Simulation summary

Formula; Space group; System; Theory; Remark; Result
ZrTiGe2O8; I-4m2, No. 119; superlattice with a 1 + 1 repeat; TM; doubtful: it includes the strain energy of another functional's geometry; formation energy -2.48 eV/atom
HfBiTe; -; atomically thin sheet; DFT (r2SCAN); -; work function 4.68 eV
NbPt3; I4/mmm, No. 139; -; WC; -; density of states within about 0.4 eV of the Fermi level 0.568 states/eV per atom
W2C3; Cmcm, No. 63; -; DFT (r2SCAN); -; volume 9.6 Å³/atom
MoRuSi; Pnma, No. 62; -; hybrid DFT (HSE06); -; formation energy -0.47 eV/atom
PbMgSnSe3; P3m1, No. 156; -; PET-OMat-S (machine-learned potential); -; formation energy -0.71 eV/atom
Zr8TeSe2S; P2/m, No. 10; superlattice with a 2 + 2 repeat; DFT (PBEsol); -; formation energy -0.88 eV/atom
Rb2TiCl5; P4/mmm, No. 123; -; DFT (r2SCAN); -; "lattice constant a 7.170 Å; lattice constant c 4.805 Å; density 2.663 g/cm³; mean distance to the nearest neighbour 2.682 Å; mean distance from Rb to its 10 nearest neighbours 3.513 Å"
In4SeS; R3m; 1 + 1 superlattice; DFT (r2SCAN); -; density of states within about 0.4 eV of the Fermi level 0.300 states/eV per atom
LaFeAl3; Pm-3m, No. 221; -; PBEsol+DMFT; -; calculated band gap 0.00 eV
CrMnAsP; Pm; 1 + 1 superlattice; DFT (LDA); -; "density of states within about 0.4 eV of the Fermi level 0.651 states/eV per atom; spin polarisation near the Fermi level -4.64 %; largest spin moment on one atom 2.252 μB"
SrCaPd4Al2; P21/m, No. 11; superlattice with a 2 + 2 repeat; DFT (r2SCAN); -; volume 21.1 Å³/atom
TiSnS4; P-4m2, No. 115; superlattice with a 2 + 2 repeat; DFT (r2SCAN); -; hole mass (harmonic mean over directions) 0.618 m_e
ScCo2Al2; I4/mmm; -; DFT (r2SCAN); -; volume 15.1 Å³/atom
HfSSe; -; atomically thin sheet, parallel bilayer, Se-on-Hf stacking; rev-vdW-DF2; doubtful; ionization potential 5.88 eV
TaWCo8Cu2; P-4m2; 1 + 1 superlattice; MS2; -; calculated band gap 0.00 eV
Y6HfTiO2; Pmma, No. 51; superlattice with a 2 + 2 repeat; MACE-MPA-0 (machine-learned potential); -; formation energy -1.10 eV/atom
LaScAg2Cd2P4; P3m1, No. 156; superlattice with a 2 + 2 repeat; DFT (PBEsol); -; hole mass (harmonic mean over directions) 0.176 m_e
VFe2NiPt; P2/c; 2 + 2 superlattice; DFT (PBEsol); doubtful; "density of states within about 0.4 eV of the Fermi level 1.108 states/eV per atom; spin polarisation near the Fermi level -25.25 %; largest spin moment on one atom 2.486 μB"
NbS2H; -; atomically thin sheet; r²SCAN+rVV10; -; electron affinity 4.27 eV
D019 WIr3; P63/mmc; -; hybrid DFT (HSE06); doubtful: it includes the strain energy of another functional's geometry; formation energy -0.41 eV/atom
Cu2Ni2InSb; P-4m2, No. 115; superlattice with a 2 + 2 repeat; PBEsol+DMFT; -; "largest lasting moment of a d shell in the paramagnet 0.151 μB; largest instantaneous moment of a d shell 0.991 μB; mass enhancement of the quasiparticles 1.458"
NaCuMnTe2; P3m1; -; PBEsol+DMFT; -; "largest lasting moment of a d shell in the paramagnet 4.781 μB; largest instantaneous moment of a d shell 4.804 μB"
cerium disulfide; Fm-3m, No. 225; -; DFT (LDA); -; "onset of strong absorption (10 per μm) 1.004 eV; reflectance at 589 nm 35.43 %; refractive index at 589 nm 2.965; extinction coefficient at 589 nm 1.627; refractive index at 193 nm 2.580; extinction coefficient at 193 nm 2.504"